First-principles data

We ran r²SCAN on an O atom (bonded to 1 In, 1 Ga and 1 Zn at 1.77 to 2.11 Å) in low-density a-InGaZnO4 model with ρ = 5.24 g·cm⁻³ (quenched sample no. 7, free of defects) (remark: such values missed their lab check; a learned potential made the glass) and found that its ¹⁷O quadrupolar coupling constant C_Q is 4.97 MHz and its asymmetry ηQ of the quadrupole coupling tensor is 0.65.